Computed values

compound; space group; theory; cell volume per atom [Å³/atom]
NbWS4; #8; GFN1-xTB (tight binding); 16.3